Calculations on the reaction O-SiH2(NHtBu)* + NH3 → O-SiH2(NH2)* + tBuNH2 (co-reactant's ligand exchange; following O-H* + SiH2(NHtBu)2 → O-SiH2(NHtBu)* + tBuNH2; the grafted Si is bonded to one O of the surface) on α-cristobalite SiO2(101) with 4.9 single silanols per nm² (1.63 nm² cell) with ωB97M-V//r2SCAN+rVV10 (remark: r2SCAN+rVV10 missed its lab check on barriers; a higher saddle may lie on the way; a lower path may exist) yield a barrier height referenced to the adsorbed state of 0.93 eV, an E_TS − E(separated reactants) of 0.32 eV and an overall barrier height, largest energy difference between any state and a later, higher one, counting desorption of 1.04 eV.
With RPBE//r2SCAN+rVV10, we obtain for the reaction AsH3(g) → AsH2* + H* (dissociative adsorption) at the two atoms of one dimer (bare Si and bare Si) on otherwise chlorine-covered silicon (001)-(2×1) surface (surface cell area 2.36 nm²) (remark: r2SCAN+rVV10 missed its lab check on barriers) a barrier height referenced to the adsorbed state of 0.50 eV, an E_TS − E(separated reactants) of -0.01 eV and a backward reaction barrier of 1.90 eV.